rVV10 run on ordered W0.75Mo0.25Se0.5Te1.5 in Pm, no. 6, (001) in-plane biaxial strain of +1%, no out-of-plane cell relaxation finished: density of states N(E) averaged over approximately EF ± 0.4 eV = 0.301 states/eV per atom
DFT (PBE) run on Ni7PtGe7Si in Cm, no. 8, biaxially strained by +0.8% in the (001) plane finished: density of states N(E) averaged over approximately EF ± 0.4 eV = 0.317 states/eV per atom
r²SCAN+D3(BJ)-ATM run on CdTe5 in Pmna, no. 53 finished: density of states N(E) averaged over approximately EF ± 0.4 eV = 0.482 states/eV per atom
DFT (LDA) run on ordered NiSi0.25Ge0.75 in P2_1/m, no. 11, biaxially strained by -0.8% in the (010) plane finished: density of states N(E) averaged over approximately EF ± 0.4 eV = 0.283 states/eV per atom, strain-induced change in total energy = 0.990 meV atom⁻¹, direction-averaged in-plane stress σip (positive for tension) = -1.425 GPa
DFT (LDA) run on GaB7N4As4 in Pmm2, no. 25 finished: density of states N(E) averaged over approximately EF ± 0.4 eV = 0.054 states/eV per atom
DFT (r2SCAN) run on TaSi3C4 in P3m1, no. 156 finished: density of states N(E) averaged over approximately EF ± 0.4 eV = 0.132 states/eV per atom
r²SCAN+D3(BJ) run on GaB5N4Sb2 in Amm2, no. 38 finished: density of states N(E) averaged over approximately EF ± 0.4 eV = 0.285 states/eV per atom
rVV10 run on Mo3VTe2S6 in Pm, no. 6 finished: density of states N(E) averaged over approximately EF ± 0.4 eV = 0.425 states/eV per atom
DFT (LDA) run on MoSnS2Se2 in P3m1, no. 156, biaxially strained by +1.5% in the (0001) plane finished: density of states N(E) averaged over approximately EF ± 0.4 eV = 0.227 states/eV per atom
DFT (PBEsol) run on Cu2OSe in P3m1, no. 156 finished: density of states N(E) averaged over approximately EF ± 0.4 eV = 0.456 states/eV per atom
RPBE run on PbSi5Ge6 in P3m1, no. 156, uniaxial ε_[0001] = +2%, ε⊥ = 0 finished: density of states N(E) averaged over approximately EF ± 0.4 eV = 0.134 states/eV per atom, strain-induced change in total energy = 3.053 meV atom⁻¹, uniaxial normal stress (compression negative) = 2.069 GPa
rVV10 run on Al2ScB3N6 in P-6m2, no. 187, in the unit cell of GaAl2B3N6 finished: density of states N(E) averaged over approximately EF ± 0.4 eV = 0.135 states/eV per atom